Simulation summary

compound & space group & theory & result & experiment \\
\hline
Ba3CaAu2Bi2 & P42/mcm & r²SCAN+rVV10 & density 7.92 g/cm³; cohesive energy 3.68 eV/atom & - \\
MnNi$_4$Cl$_{10}$ & C2/m & r²SCAN+U & density 3.28 g/cm³; energy above competing phases 6 meV/atom & - \\
Li$_4$NaI$_5$ & P3m1 & r²SCAN+rVV10 & density 3.90 g/cm³; energy above competing phases 29 meV/atom; cohesive energy 2.85 eV/atom & - \\
Rb3Sb7 & R-3 & r²SCAN+rVV10 & density 4.46 g/cm³; energy above competing phases 63 meV/atom; cohesive energy 2.50 eV/atom & - \\
Ni2P2O7 & C2/m & r²SCAN+rVV10 & density 4.25 g/cm³; cohesive energy 5.37 eV/atom & density 4.1698 g/cm³ (β, single crystal, 853 K, X-ray density, high-temperature Weissenberg X-ray) \\
CsAsO$_3$ & Pbcm & r²SCAN+rVV10 & density 4.62 g/cm³; energy above competing phases 22 meV/atom; cohesive energy 4.17 eV/atom & - \\
As1 Li1 Mo3 S5 & Cm & DFT-r2SCAN & density 4.80 g/cm³; energy above competing phases 13 meV/atom; cohesive energy 4.54 eV/atom & - \\
Cu4I3Br & P-43m & r²SCAN+rVV10 & density 5.79 g/cm³; energy above competing phases 39 meV/atom; cohesive energy 2.99 eV/atom & - \\
tetragonal Ti$_2$BiKO$_6$ & P4mm & DFT-r2SCAN & density 6.15 g/cm³; cohesive energy 5.57 eV/atom & K0.5Bi0.5TiO3 (alloy, tetragonal, P4mm): density 5.77 g/cm³ (ceramic, 298 K, X-ray density, powder XRD Rietveld) \\
Cr$_2$GdGeAs & I4mm & DFT-r2SCAN & density 7.50 g/cm³; energy above competing phases 113 meV/atom; cohesive energy 4.13 eV/atom; states at Fermi level 0.42 per eV per atom & - \\
Ba$_3$H$_3$O & P-31m & r²SCAN+rVV10 & density 4.58 g/cm³; cohesive energy 3.51 eV/atom; states at Fermi level 0.177 per eV per atom & - \\
Ru$_7$Hf$_4$As$_6$ & Im-3m & DFT-PBE & density 11.47 g/cm³; cohesive energy 5.96 eV/atom; states at Fermi level 0.52 per eV per atom & - \\
Ca2CoFeO5 & Pmc21 & DFT-r2SCAN & density 4.08 g/cm³; energy above competing phases 64 meV/atom; cohesive energy 5.35 eV/atom & - \\
AgSn2SbSe4 & R-3m & HSEsol & density 6.56 g/cm³ & - \\
Mo$_2$FeCdO$_8$ & I-4 & r²SCAN+U & density 5.74 g/cm³ & - \\
Li$_2$SiF$_6$ (lithium fluorosilicate) & P312 & DFT-PBE & density 2.76 g/cm³; energy above competing phases 22 meV/atom; cohesive energy 4.73 eV/atom & Li2SiF6 (hexagonal, P321): density 2.8 g/cm³ \\
CoO$_2$ (cobalt(IV) oxide) & R-3m & DFT-r2SCAN & density 4.89 g/cm³; cohesive energy 4.47 eV/atom & - \\
CdSiF$_6$ & Fm-3m & DFT-r2SCAN & density 3.55 g/cm³; cohesive energy 4.44 eV/atom & - \\
L12 Rh$_3$Zr & Pm-3m & DFT-PBE & density 10.73 g/cm³; energy above competing phases -150 meV/atom; cohesive energy 6.54 eV/atom; states at Fermi level 0.92 per eV per atom & - \\
Ba2SbBSe5 & P-1 & r²SCAN+rVV10 & density 4.77 g/cm³; energy above competing phases 27 meV/atom; cohesive energy 4.23 eV/atom & - \\
paraelectric antimony sulfide iodide & - & r²SCAN+D4 & density 5.08 g/cm³; energy above competing phases -33 meV/atom & density 5.33 g/cm³ (308 K, X-ray) \\
IrMgBiNaO$_6$ & R3 & DFT-r2SCAN & density 7.33 g/cm³; energy above competing phases 52 meV/atom; cohesive energy 4.41 eV/atom & - \\
Fe$_3$Br$_5$F$_2$ & C2/m & r²SCAN+U+rVV10 & density 4.20 g/cm³; energy above competing phases 31 meV/atom & - \\
CsFeF4 & P4/mbm & r²SCAN+U & density 4.41 g/cm³; energy above competing phases -24 meV/atom & - \\